Computed values

According to DFT-r2SCAN, Cd1 Cu2 Se4 Si1 (No. 121) has a c_V(298 K) of 0.320 J/g·K. At the DFT-r2SCAN level, La7Pd3 (P63mc) shows a mean on-site interatomic force constant (IFC) for La of 51 N/m and a mean on-site interatomic force constant (IFC) for Pd of 44 N/m. At the DFT-r2SCAN level, Ba3 O7 Sr4 (No. 71) (T = 300 K) shows a frequency at 50% cumulative lattice thermal conductivity of 54 cm-1 and a frequency at 90% cumulative lattice thermal conductivity of 236 cm-1. At the r2SCAN+rVV10 and r2SCAN level, iodine oxide trifluoride (No. 19) shows a stiffness matrix element C11 of 25.0 GPa, a stiffness matrix element C12 of 9.4 GPa, a stiffness matrix element C13 of 11.2 GPa, a stiffness matrix element C22 of 33.8 GPa, a stiffness matrix element C23 of 16.6 GPa and a stiffness matrix element C33 of 35.5 GPa.